CdAl$_2$Co$_4$Mn (Pmmm)
functional: HSE06
remark: doubtful: the cell isn't fully relaxed
theoretical VBM–CBM gap: 0.00 eV

Hg$_2$Cd$_5$STe$_6$ (Cm), biaxially strained by -2.4% in the (001) plane
functional: optPBE-vdW
remark: doubtful: the gap is so narrow that the bands may be crossed or inverted
theoretical VBM–CBM gap: 0.09 eV

Pb$_3$MgS$_4$ (R$\bar{3}$m)
functional: HSE06
theoretical VBM–CBM gap: 0.81 eV

Ni$_5$Fe$_2$Cr (I4/mmm), under biaxial strain of -3% in the (001) plane, other dimensions fixed
functional: SCAN+rVV10
N(E) within ~0.2 eV of E$_F$: 0.840 states/eV per atom
spin polarisation near the Fermi level: -3.95 %
largest atomic spin magnetic moment: 2.691 μ_B

C22H12Se4 (P-1)
functional: vdW-DF2
remark: doubtful
effective mass of electrons: 2.75 m_0

FeLiBr$_2$I$_2$ (C2)
functional: HSEsol
largest atomic spin magnetic moment: 3.951 μ_B

NbCu2 (P6/mmm)
functional: MACE-MPA-0 (machine-learned potential)
bulk modulus: 181 GPa

Pb$_2$Ni$_2$Np (I4/mmm)
functional: HSE06
magnetic moment: 0.01 μB/atom

C7H8Se (P21), at 0.5 GPa
functional: r2SCAN+D3(BJ)+SOC
theoretical smallest valence-to-conduction band gap at the same k-point: 3.269 eV

AlRbSe$_2$O$_8$ (P$\bar{3}$m1)
functional: PBEsol+D3
remark: doubtful
hole conductivity effective mass (directional harmonic mean): 2.284 m_0

chalcopyrite GaCuTe$_2$, [100] axis strained uniaxially by +3%
functional: PET-OMat-S (machine-learned potential)
E(ε) − E(0): 3.294 meV/atom
uniaxial stress (+ tensile, − compressive): 1.269 GPa

MnNaCsCl$_4$Br$_2$ (I$\bar{4}$m2)
functional: r²SCAN
remark: doubtful
hole conductivity effective mass (directional harmonic mean): 1.336 m_0

SO$_2$ (Aea2)
functional: evGW0@r2SCAN
theoretical VBM–CBM gap: 7.50 eV

Mn$_2$SiGe (P2$_1$), biaxially strained by -1.6% in the (001) plane
functional: PET-OMat-S (machine-learned potential)
volume per atom: 12.3 Å³ per atom

TbNaO$_2$ (R$\bar{3}$m)
functional: PBEsol+SOC
largest atomic spin magnetic moment: 5.737 μ_B
largest orbital moment magnitude on any atom: 1.205 μ_B

InSH (Pm), [001] axis strained uniaxially by -2%
functional: rev-vdW-DF2
effective mass of electrons: 0.32 m_0

Pd$_4$Co$_3$Fe$_8$Mn (P4mm)
functional: PBEsol+SOC
magnetic moment: 1.73 μB/atom

CuZr$_6$P$_2$ (P$\bar{6}$2m)
functional: LDA
N(E) within ~0.2 eV of E$_F$: 0.935 states/eV per atom

TaRhCoPt (Pmmm), -1% uniaxial strain along [001]
functional: PBEsol
unit-cell edge length a: 3.750 Å
lattice parameter b: 3.834 Å
c: 3.825 Å
mass per unit volume: 16.24 g cm⁻³
average nearest-neighbor distance: 2.678 Å
minimum first-shell distance around Ta: 2.678 Å

NiRu$_2$FeLa$_2$ (C2/m)
functional: MACE-MPA-0 (machine-learned potential)
remark: without LO-TO splitting
highest Γ-point phonon frequency: 205 1/cm

Pt$_3$WTi$_2$ (P3m1), at a pressure of 12 GPa
functional: PBEsol
remark: doubtful: the average over energy may be far from the value at the Fermi level itself, and can even change the other way
N(E) within ~0.2 eV of E$_F$: 1.072 states/eV per atom

PbAuLa (P6$_3$mc)
functional: HSE06
theoretical VBM–CBM gap: 0.00 eV

Co$_4$Fe$_4$SiGe$_3$ (Cm)
functional: PBEsol
volume per atom: 11.2 Å³ per atom

Cd$_3$ZnTe$_4$ (Pm$\bar{3}$m)
functional: PBEsol
N(E) within ~0.2 eV of E$_F$: 0.553 states/eV per atom
G$_{Hill}$: 22.57 GPa
aggregate Young's modulus Y (VRH): 59.94 GPa
elastic tensor component C$_{11}$: 106.5 GPa
elastic tensor component C$_{12}$: 33.69 GPa
elastic tensor component C$_{44}$: 16.22 GPa

Al$_2$CuAgS$_4$ (I$\bar{4}$2m), at a pressure of 15 GPa
functional: SOGGA
theoretical smallest valence-to-conduction band gap at the same k-point: 1.892 eV

InCuGeS$_4$ (I$\bar{4}$)
functional: PBEsol
elastic tensor component C$_{33}$: 60.81 GPa
ν$_{VRH}$: 0.276
isotropic aggregate V$_P$: 4.114 km s⁻¹
polycrystalline transverse sound velocity: 2.289 km s⁻¹
Debye temperature derived from elastic moduli: 272.0 K

Ir$_2$Mo (P6/mmm), with the lattice vectors of MoNi$_2$
functional: PBEsol
N(E) within ~0.2 eV of E$_F$: 0.666 states/eV per atom

Fe$_3$SrBa$_2$O$_9$ (P$\bar{3}$m1), strained +1.5% in shear between [11$\bar{2}$0] and [1$\bar{1}$00]
functional: r²SCAN
remark: doubtful: the cells may differ in a second way, such as a distortion that only some of them made, so their differences needn't come from the stated change
N(E) within ~0.4 eV of E$_F$: 0.143 states/eV per atom
spin polarisation near the Fermi level: 35.59 %
largest atomic spin magnetic moment: 3.339 μ_B
E(ε) − E(0): 0.061 meV/atom
shear stress: 1.339 GPa

Y$_2$C electride (R$\bar{3}$m), biaxially strained by +1.5% in the (10$\bar{1}$0) plane
functional: HSE06
theoretical VBM–CBM gap: 0.00 eV
measured: unstrained Y2C (R-3m): band gap 0 eV (metallic, no gap)

Hf$_3$In$_2$N$_4$ (P$\bar{3}$m1)
functional: r²SCAN
remark: doubtful
heat of formation: -0.69 eV per atom

SnMgCs$_2$Te$_4$ (I$\bar{4}$2m)
functional: r²SCAN
remark: without LO-TO splitting
highest Γ-point phonon frequency: 248 1/cm

PbHgZnSe3 (P3m1)
functional: GLLB-SC
effective mass of electrons: 0.16 m_0